First-principles data

formula	space group	system	theory	result
Sc5O7	C2/m	-	r2SCAN meta-GGA	calculated density 4.27 g cm⁻³; decomposition energy (negative if stable) 57 meV per atom; atomization energy per atom 7.03 eV per atom; DOS at the Fermi level 0.12 per eV per atom
LiAu	P4/mmm	-	DFT (PBEsol)	calculated density 11.71 g cm⁻³; decomposition energy (negative if stable) -28 meV per atom; DOS at the Fermi level 0.21 per eV per atom
CdBi2	P-3m1	-	r2SCAN+rVV10	volume 30.5 A^3/atom
Pt2Ga2Al	P-3m1	(02-21) surface	r2SCAN meta-GGA	E_surf 1.25 J/m2